Calculated properties

Task: estimate the DFT-PBEsol result for substitutional lead on the molybdenum site in Mo2C (dimolybdenum carbide) in P-31m (1 out of 18).
Answer: ΔE_sub 4.24 eV

Q: What does DFT-HSE06 give for LaAu2GaSi in P4/nmm?
A: The N(E) within ~0.2 eV of E_F is 0.295 states/eV per atom.

Q: What does DFT-HSE06 give for NaCl-type lutetium monoselenide?
A: The N(E) within ~0.4 eV of E_F is 0.370 states/eV per atom.

Q: What does vdW-DF-cx give for substitutional strontium on the yttrium site in CaYIr4 in F-43m (1 out of 4) (remark: doubtful: it includes the strain energy of another functional's geometry)?
A: The ΔE_sub is 1.64 eV.

Q: What does GFN1-xTB (tight binding) give for Ti8PbO9 in R3m (middle pair) (remark: doubtful: it includes the strain energy of another functional's geometry)?
A: The binding energy E_b of the defect pair (negative for attraction) is -0.420 eV.

Q: What does optB86b-vdW give for an atomically thin sheet of TiSnPtS6 in Cm (1L nanosheet)?
A: The calculated bandgap energy is 0.84 eV.

Q: What does r2SCAN+SOC give for TaNbWRu in F-43m?
A: The mean Fermi speed is 3.764 10⁵ m/s.

Q: What does optPBE-vdW give for substitutional cobalt on the magnesium site in Mg6Si2N in Fm-3m (1 out of 48)?
A: The N(E) within ~0.4 eV of E_F is 0.374 states/eV per atom, the spin polarization near E_F is -2.10 %, the M_tot per cell is 1.299 Bohr magnetons and the largest on-site spin moment is 1.040 Bohr magnetons.